[HISS] O vacancy with added N near the SiO2/Si(001) interface (model 3), 5.6 Å into the amorphous SiO2 from interface 1 (remark: one site in one model; includes a wider rearrangement of the stack; not checked against measurements): N binding energy with respect to the isolated atom, Fermi energy at the valence-band edge of Si (positive if binding is favourable) = 5.74 eV
[HISS] an O vacancy with added N near the interface of amorphous ZrO2 on amorphous Al2O3, 0.1 Å into the amorphous Al2O3 from interface 1 (remark: one site in one model; includes a wider rearrangement of the stack; not checked against measurements): detachment energy of nitrogen as a free atom, with the charge state staying at -1 = 8.65 eV, detachment energy of nitrogen as a free atom when the Fermi level lies at the conduction band edge of amorphous ZrO2 = 8.62 eV
[HISS] O vacancy–N complex near the amorphous Al2O3/bixbyite In2O3(001) interface, 4.7 Å into the bixbyite In2O3 from interface 1 (remark: one site in one model; the passivant doesn't stay bonded at the defect; includes a wider rearrangement of the stack; not checked against measurements): N binding energy (relative to the isolated atom, positive means bound) with the electron chemical potential at the VBM of In2O3 (bixbyite) = 5.65 eV
[HSE06 hybrid DFT] As vacancy with extra N near the As-terminated GaAs(001)/Al2O3 interface, 0.7 Å into the GaAs from interface 1, the upper As-terminated (001) face of GaAs against Al2O3 (remark: one site in one model; includes a wider rearrangement of the stack; the defect moves or rebonds away from this site; not checked against measurements): N removal energy referenced to the free atom at EF = (Ec + Ev)/2 of GaAs (positive if bound) = 6.53 eV, nitrogen binding energy referenced to the isolated atom in the n-type limit (Fermi energy at the CBM of GaAs, positive if favorable) = 5.90 eV